Task: estimate the LDA result for a neutral Bi vacancy (site 2 of 2) in Bi3AsSe2 [C2/c] (36-atom cell).
Answer: density of states within about 0.4 eV of the Fermi level 0.433 states/eV per atom

Task: estimate the MVS result for Bi2SbTe4 [Imma].
Answer: density of states within about 0.4 eV of the Fermi level 0.353 states/eV per atom

Task: estimate the MS2 result for Pd on a lattice site in ferrite (iron) (12.5% Pd).
Answer: density of states within about 0.4 eV of the Fermi level 0.662 states/eV per atom, spin polarisation near the Fermi level -36.55 %, net spin moment of the cell 19.27 μB and largest spin moment on one atom 2.793 μB

Q: What does LDA give for Bi replacing Si (next to 5 Ir and 4 Ta) in IrTaSi [P2_1/m] (1 in 12)?
A: The density of states within about 0.4 eV of the Fermi level is 0.414 states/eV per atom.

Q: What does r2SCAN give for In3Rh2La3 [P-1]?
A: The density of states within about 0.4 eV of the Fermi level is 0.515 states/eV per atom.

Q: What does HSE06 give for Hg replacing Al (next to 2 Al and 6 Cu) in Al3Cu7Ca2 [P2/m] (1 in 6)?
A: The density of states within about 0.4 eV of the Fermi level is 0.353 states/eV per atom.

Task: estimate the PBEsol result for NiCo2Fe5 [R3m].
Answer: density of states within about 0.4 eV of the Fermi level 1.054 states/eV per atom, spin polarisation near the Fermi level -46.18 % and largest spin moment on one atom 2.645 μB

Q: What does r2SCAN give for Ge replacing Al (next to 6 Al, 1 Co, 1 Cu and 4 W) in Al10CuCoW4 [Pmmm] (10% Ge)?
A: The density of states within about 0.4 eV of the Fermi level is 0.315 states/eV per atom, the spin polarisation near the Fermi level is -30.55 %, the net spin moment of the cell is 1.701 μB and the largest spin moment on one atom is 1.620 μB.

Q: What does r2SCAN give for Ga replacing Si (9-fold site) in ZrNiAl-type RuScSi (1 in 9)?
A: The density of states within about 0.4 eV of the Fermi level is 0.248 states/eV per atom.

Task: estimate the HSE06 result for a neutral La vacancy (site 3 of 3) in SrLa3Au4 [P4/mmm] (32-atom cell).
Answer: density of states within about 0.4 eV of the Fermi level 0.649 states/eV per atom

Task: estimate the r2SCAN result for Rh replacing Fe (next to 4 Fe and 4 Ge) in inverse Heusler CoFe2Ge (1 in 16).
Answer: density of states within about 0.4 eV of the Fermi level 0.573 states/eV per atom, spin polarisation near the Fermi level -27.97 %, net spin moment of the cell 45.38 μB and largest spin moment on one atom 2.925 μB

Q: What does r2SCAN+D3(BJ) give for a neutral Si vacancy (next to 1 Mo, 3 Si and 8 Ti) in Ti4MoSi3 [Cmmm] (32-atom cell)?
A: The density of states within about 0.4 eV of the Fermi level is 0.724 states/eV per atom.

Q: What does optB88-vdW give for InCo4Se8 [F-43m]?
A: The density of states within about 0.4 eV of the Fermi level is 0.654 states/eV per atom.

Q: What does HSE06 give for a neutral Nb vacancy (site 4 of 4) in Nb7TaN5 [Amm2] (26-atom cell)?
A: The density of states within about 0.4 eV of the Fermi level is 0.337 states/eV per atom.

Task: estimate the HSE06+D3(BJ) result for Zr substituting for Hf (site 2 of 4) in Hf4S3Se4Te [P3m1] (25% Zr).
Answer: density of states within about 0.4 eV of the Fermi level 0.150 states/eV per atom

Q: What does HSE06 give for neutral Cu on the Pt site (site 2 of 3) in ZnCu6Pt5 [Immm] (36-atom cell)?
A: The density of states within about 0.4 eV of the Fermi level is 0.305 states/eV per atom.

Task: estimate the r2SCAN result for Pb replacing As in Ni2LaBaAs2 [P-3m1] (1 in 8).
Answer: density of states within about 0.4 eV of the Fermi level 0.684 states/eV per atom

Q: What does HSE06 give for Rh3Bi2Se2 [C2/m]?
A: The density of states within about 0.4 eV of the Fermi level is 0.257 states/eV per atom.

Q: What does r2SCAN give for Cd replacing Sc in NiAs-type scandium monotelluride [P6_3/mmc] (1 in 24)?
A: The density of states within about 0.4 eV of the Fermi level is 0.713 states/eV per atom.

Q: What does HSE06 give for a neutral Hf vacancy (site 3 of 3) in Hf3Nb3TiC7 [Cm] (42-atom cell)?
A: The density of states within about 0.4 eV of the Fermi level is 0.196 states/eV per atom.

Q: What does r2SCAN+rVV10 give for NiCu3RhTa [R3m]?
A: The density of states within about 0.4 eV of the Fermi level is 0.575 states/eV per atom and the energy of mixing from TaRhNi4 and TaRhCu4 in the F-43m structure is 14.07 meV/atom.

Task: estimate the HSE06 result for Cd replacing Sn (site 2 of 5) in Sn5Rh3Y2 [Cmc2_1] (5% Cd).
Answer: density of states within about 0.4 eV of the Fermi level 0.352 states/eV per atom

Task: estimate the rMS-RPBEl result for Mn replacing Hf (14-fold site) in GaHf3C [Cmcm] (5.56% Mn) (remark: doubtful: the run may have ended in a false, metastable or unconverged electronic or spin state).
Answer: density of states within about 0.4 eV of the Fermi level 0.597 states/eV per atom, net spin moment of the cell 0.001 μB and largest spin moment on one atom 0.001 μB

Q: What does r2SCAN give for a neutral N vacancy (site 5 of 6) in Ti2HfCr3N6 [P3m1] (48-atom cell)?
A: The density of states within about 0.4 eV of the Fermi level is 0.288 states/eV per atom, the spin polarisation near the Fermi level is -7.29 %, the net spin moment of the cell is 29.79 μB and the largest spin moment on one atom is 2.522 μB.

Q: What does HSE06 give for O replacing N (site 2 of 2) in ditantalum nitride [P-31m] (1 in 9)?
A: The density of states within about 0.4 eV of the Fermi level is 0.327 states/eV per atom.

Task: estimate the r2SCAN result for Ti6VFe2Pt3N3 [C2/m] (remark: doubtful: the average over energy may be far from the value at the Fermi level itself, and can even change the other way).
Answer: density of states within about 0.4 eV of the Fermi level 0.620 states/eV per atom

Task: estimate the rMS-RPBEl result for a neutral W vacancy in WRb2ClBr5 [I4mm] (36-atom cell) (remark: doubtful: a missing or small moment may come from starting with too little spin, or none).
Answer: density of states within about 0.4 eV of the Fermi level 0.645 states/eV per atom

Task: estimate the PBEsol result for a neutral Cr-on-Ni antisite in Cr2NiB2 [P4/mbm] (40-atom cell).
Answer: density of states within about 0.4 eV of the Fermi level 0.725 states/eV per atom

Task: estimate the MGGAC result for Ti substituting for V (site 2 of 3) in Ba5V5O14 [P-3m1] (1 in 5).
Answer: density of states within about 0.4 eV of the Fermi level 0.263 states/eV per atom, spin polarisation near the Fermi level 97.70 %, net spin moment of the cell 6.013 μB and largest spin moment on one atom 2.029 μB

Task: estimate the r2SCAN+SOC result for GaZn3Hf2 [Fmmm].
Answer: density of states within about 0.4 eV of the Fermi level 0.402 states/eV per atom

Task: estimate the PBEsol result for Ge replacing As in Sn2AsTe [R3m] (1 in 7).
Answer: density of states within about 0.4 eV of the Fermi level 0.396 states/eV per atom

Task: estimate the PBEsol result for a neutral Au vacancy in SnCu2Au2 [P4/mbm] (30-atom cell).
Answer: density of states within about 0.4 eV of the Fermi level 0.283 states/eV per atom